DFT results

Task: estimate the RPBE result for Co at the Σ9 symmetric tilt GB in bcc W with boundary plane (114) and tilt axis [1-10] (areal solute density 1.17 atoms/nm²) (remark: the same calculation in r2SCAN missed its lab check).
Answer: segregation energy from its most stable site in bulk W (negative if bound) (most stable site) -1.40 eV

Task: estimate the DFT-PBEsol result for LaAlGe (I41md) (r2SCAN structure).
Answer: mean Fermi velocity 4.20 ×10⁵ m/s

Q: What does scalar-relativistic r2SCAN give for a pair of neutral Xe and Au atoms in vacuum (lowest-energy electronic state found)?
A: The highest occupied orbital energy (2.6 Å apart) is -5.16 eV and the highest occupied orbital energy (2.8 Å apart) is -5.41 eV.

Task: estimate the r2SCAN on HSE06 geometries result for a complex of interstitial N and interstitial O in 4H-SiC (4H polytype, charge 0, spin 1/2, about Cs symmetry, nucleus: Si with 1 O at 1.81 Å, 1 N at 1.83 Å and 3 C at 1.88 to 1.92 Å, 1.83 Å from the atom with the most spin) (remark: this charge is never the stable one).
Answer: net spin on the atom (in its Voronoi cell) 0.001 electrons